Simulation summary

α-In<sub>2</sub>Se<sub>3</sub>-type Ga<sub>2</sub>S<sub>2</sub>Se monolayer ordered S-Ga-S-Ga-Se upward, polarization-flipped form with the fourfold metal on top, at the lattice of the polar form with the fourfold metal at the bottom
functional: r2SCAN+rVV10
remark: not checked against measurements
closest Ga–S contact around 6-coordinate Ga: 2.38 Å
largest Ga-S separation within the 6-atom coordination shell of Ga: 2.61 Å
Ga-S bond length (4-coordinated Ga): 2.19 Å
Ga-Se bond length (4-coordinated Ga): 2.42 Å